DFT results

1. amorphous 3:1:1 indium-gallium-zinc oxide, O atom (bonded to 3 In; 2.39 Å from the defect) at interstitial H (charge -1; as H on metal; nearest metals Zn at 1.9 Å, In at 1.9 Å, In at 2.1 Å, In at 3.1 Å and In at 3.2 Å): r²SCAN (remark: not checked against measurements; a learned potential made the glass; usually not the lowest form at this charge; includes a lasting rearrangement of the glass; without the cell's charged background, about 0.2 eV higher per unit of positive charge; with the core hole its sign may differ) O 1s binding energy shift in the initial-state approximation, relative to the O mean in the pristine film -0.28 eV, initial-state O 1s core-level binding energy shift relative to the same atom in the defect-free structure -0.14 eV